N-covered Ru(10-10) at a coverage of 1.1 N atoms/nm², starting from the clean surface (cell area 0.92 nm²) was studied in r²SCAN+rVV10 (remark: r2SCAN+rVV10's magnetism here may be an artefact), where its mean Bader charge (added N bonded to 3 Ru) equals -0.90 e and its mean N-Ru bond length (added N bonded to 3 Ru) equals 1.926 Å.
The band of the Mo-Cl stretch of Cl bonded to Mo (one mode per cell) at the reacting site after the step O-H* + MoO2Cl2 → O-MoO2Cl* + HCl on hydroxylated (001) surface of monoclinic HfO2 with 7.6 bridging OH groups per nm² (simulation cell of 1.1 nm²) was studied in GGA-PBEsol (remark: the product may have lower forms), where its mean length of the stretching bonds equals 2.367 Å.
O_i point defect near the interface of a-La2O3 on a-SiO2 (2.7 Å into the amorphous La2O3 from interface 1, bonded to 2 La + 1 O at charge 0, bonded to 3 La + 1 Si at charge -2, Fermi level at the VBM of amorphous La2O3, against O2 molecules) was studied in HISS (remark: one site in one model; not checked against measurements), where its formation energy (charge 0) equals -0.06 eV and its formation energy (charge -1) equals 2.24 eV.
A Br-for-S substitution in stibnite antimony sulfide (Wyckoff position 4c, coordinated by 3 Sb at an average distance of 2.75 Å) was studied in HSE (remark: this method missed its lab check), where its transition level above valence band (+1/-1) equals 1.48 eV and its transition level below conduction band (+1/-1) equals 0.36 eV.